First-principles data

With MACE-MPA-0+D3(BJ) (machine-learned potential), we obtain for a neutral Te monovacancy (V_Te) (site 4 of 6) in BiSb₃Te₆ in Cm (supercell size: 30 atoms, reference: pure elements) an energy of formation of 1.4 eV.
With WC, we obtain for a neutral C vacancy in Ti2CN in R-3m (28-atom cell, from the pure elements) (remark: doubtful: it includes the strain energy of another functional's geometry) an energy of formation of 1.0 eV.
With DFT-PBE, we obtain for a neutral Al antisite on the Ga site (Al_Ga) in In₂GaAlN₄ in P3m1 (supercell size: 32 atoms, reference: pure elements) an energy of formation of -1.7 eV.
Calculations on a neutral Se monovacancy (V_Se) (site 1 of 2) in Hf₃S₄Se₂ in P3m1 (supercell size: 36 atoms, reference: pure elements) with SCAN (remark: doubtful: it includes the strain energy of another functional's geometry) yield an energy of formation of 3.8 eV.
Calculations on a neutral Zn interstitial (Znᵢ) in sphalerite (zinc sulfide) (32-atom simulation cell, S-rich chemical potentials) with DFT-PBEsol (remark: doubtful: it includes the strain energy of another functional's geometry) yield an energy of formation of 5.8 eV.
Calculations on a neutral N monovacancy (V_N) (site 1 of 4) in AlB₃N₄ in Pm (supercell size: 32 atoms, reference: pure elements) with vdW-DF-C09 (remark: doubtful: it includes the strain energy of another functional's geometry) yield an energy of formation of 7.0 eV.
With DFT-PBEsol, we obtain for a neutral Cd monovacancy (V_Cd) in CdBiO₂Br in P2₁/m (supercell size: 30 atoms, reference: pure elements) an energy of formation of 4.7 eV.
Calculations on a neutral Mo vacancy (next to 6 Te) in MoSeTe in P-6m2 (24-atom cell, from the pure elements) with RPBE (remark: doubtful: it includes the strain energy of another functional's geometry) yield an energy of formation of 2.7 eV.
Calculations on a neutral Sn monovacancy (V_Sn) (site 5 of 5) in ordered Sn₂.₅Ge₀.₅C₂ in Cm (supercell size: 30 atoms, reference: pure elements) with PET-MAD-S 1.6 (machine-learned potential) (remark: doubtful: it includes the strain energy of another functional's geometry) yield an energy of formation of 5.9 eV.
Calculations on a neutral Ga antisite on the Cu site (Ga_Cu) in CuZn₂GaS₄ in I4̄2m (supercell size: 32 atoms, reference: pure elements) with DFT (LDA) (remark: doubtful: it includes the strain energy of another functional's geometry) yield an energy of formation of 1.6 eV.
Calculations on a neutral As monovacancy (V_As) (next to 4 In) in In₂AlAs₃ in I4̄m2 (supercell size: 30 atoms, reference: pure elements) with WC (remark: doubtful: it includes the strain energy of another functional's geometry) yield an energy of formation of 2.2 eV.
Calculations on a neutral Au antisite on the Cu site (Au_Cu) in L12 Cu₃Au in Pm3̄m (32-atom simulation cell, Au-rich chemical potentials) with DFT-PBEsol (remark: doubtful) yield an energy of formation of 0.1 eV.
With DFT (r2SCAN), we obtain for a neutral P monovacancy (V_P) in 2H-aluminum phosphide (36-atom simulation cell, Al-rich chemical potentials) (remark: doubtful: it includes the strain energy of another functional's geometry) an energy of formation of 3.2 eV.
Calculations on the neutral O interstitial (Oᵢ) in AuSn₄ in C2/c (30-atom simulation cell, Au-rich chemical potentials) with DFT (r2SCAN) yield an energy of formation of -2.0 eV.
Calculations on a neutral Ge vacancy (site 1 of 2) in CuGaGe2O6 in R3 (40-atom cell, from the pure elements) with DFT (LDA) yield an energy of formation of 2.8 eV.
Calculations on a neutral S interstitial (Sᵢ) in ordered MoS₀.₅Se₁.₅ in P3m1 (supercell size: 24 atoms, reference: pure elements) with PBE+D3(BJ) yield an energy of formation of 2.6 eV.
With SevenNet-0+D3(BJ) (machine-learned potential), we obtain for a neutral Zn vacancy (site 3 of 3) in CdZn3O4 in P3m1 (32-atom cell, from the pure elements) an energy of formation of 5.2 eV.
With DFT (LDA), we obtain for a neutral S antisite on the Se site (S_Se) (next to 3 W) in NbWS₂Se₂ in P3m1 (supercell size: 24 atoms, reference: pure elements) (remark: doubtful: it includes the strain energy of another functional's geometry) an energy of formation of -0.7 eV.
With DFT-PBEsol, we obtain for a neutral In interstitial in InScN2 in P3m1 (under -1% of biaxial strain in the (0001) plane, 36-atom cell, from the pure elements) an energy of formation of 5.4 eV.
Calculations on a neutral Si-on-Zn antisite in MgZnSiO4 in Imma (28-atom cell, from the pure elements) with PBE+D3(BJ) (remark: doubtful: it includes the strain energy of another functional's geometry) yield an energy of formation of 0.9 eV.
Calculations on a neutral In antisite on the Ga site (In_Ga) in ordered In₀.₅Ga₀.₅N in P3m1 (supercell size: 36 atoms, reference: pure elements) with PET-OMat-S+D3(BJ) (machine-learned potential) yield an energy of formation of 0.9 eV.
With MACE-MPA-0 (machine-learned potential), we obtain for a neutral O interstitial (Oᵢ) in cesium superoxide in I4/mmm (Cs-rich chemical potentials, 24 atoms per supercell, biaxial ε∥ = -2% in (001)) an energy of formation of 1.8 eV.
With SevenNet-l3i5 (machine-learned potential), we obtain for a neutral Ge monovacancy (V_Ge) (next to 1 Ge and 3 Si) in Ge₂Si in P3m1 (24-atom simulation cell, Ge-rich chemical potentials) an energy of formation of 1.7 eV.
With PET-OMat-S+D3(BJ) (machine-learned potential), we obtain for a neutral H interstitial in In3GaSe3S in P3m1 (32-atom cell, from the pure elements) an energy of formation of 0.7 eV.